First-principles data

amorphous HfO2 surface bearing 6.7 OH groups per nm², reaction [C5H7O2]* + Hf(MeCp)2Me2 → Me* + [C5H7O2]Hf(MeCp)2Me* (Hf(MeCp)2Me2 = dimethylbis(methylcyclopentadienyl)hafnium) at a full inhibitor layer of acetylacetone (enol) (bound by Hacac + OH* → C5H7O2* + H2O; 3.3 per nm²), slab cell with a surface area of 1.19 nm² by HSE06-D3(BJ)//r2SCAN+rVV10 (remark: not checked against measurements; from a constrained structure, not a true saddle; one patch of a glass that a learned potential made) -> E_TS − E(separated reactants) 2.25 eV, E_a from the adsorbed state 3.03 eV
amorphous SiO2 surface bearing 4.1 OH groups per nm², reaction CCTBA → Co2(CO)5(C6H10)* + CO (CCTBA = dicobalt hexacarbonyl tert-butylacetylene), slab cell with a surface area of 1.45 nm² by r2SCAN+rVV10 (remark: this method missed its lab check on barriers; an approximate top, which may be no true saddle; an unconfirmed saddle; one patch of a glass that a learned potential made; the saddle may be that of another motion; the slab has a lower form) -> E_TS − E(separated reactants) 0.69 eV
clean TiN(100), reaction GaMe3 → C3H8Ga* + H* (by C-H scission, on the surface's metal atoms; GaMe3 = trimethylgallium) at a full inhibitor layer of aniline (bound by aniline → C6H6N* + ½ H2; 4.5 per nm²), slab cell with a surface area of 1.78 nm² by rev-vdW-DF2//r2SCAN+rVV10 (remark: not checked against measurements; from a constrained structure, not a true saddle) -> E_TS − E(separated reactants) 1.69 eV, E_a from the adsorbed state 2.07 eV, ΔE_TS, inhibited minus uninhibited surface, each at its best site 1.06 eV
Ru (10-10), bare, reaction Hf(NMe2)4 → Hf(NMe2)3* + NMe2* (Hf(NMe2)4 = tetrakis(dimethylamido)hafnium) at a full inhibitor layer of (dimethylamino)trimethylsilane (bound by SiMe3(NMe2) → SiC5H14N* + ½ H2; 2.2 per nm²), slab cell with a surface area of 0.92 nm² by rev-vdW-DF2//r2SCAN+rVV10 (remark: not checked against measurements; an unconfirmed saddle; its electronic state is in doubt; r2SCAN+rVV10's magnetism here may be an artefact; the inhibitors move aside, over an unknown barrier) -> E_TS − E(separated reactants) 1.39 eV, ΔE_TS, inhibited minus uninhibited surface, each at its best site 4.88 eV
W (110), bare, reaction Ru(tmm)(CO)3 → Ru(tmm)(CO)2* + CO* (Ru(tmm)(CO)3 = tricarbonyl(trimethylenemethane)ruthenium) at a full inhibitor layer of butanethiol (bound by BuSH → C4H9S* + ½ H2; 6.1 per nm²), slab cell with a surface area of 1.48 nm² by r2SCAN+rVV10 (remark: not checked against measurements; the inhibitors move aside, over an unknown barrier; the top may be a constrained point on the way into the layer) -> E_TS − E(separated reactants) 5.68 eV, ΔE_TS, inhibited minus uninhibited surface, each at its best site 11.41 eV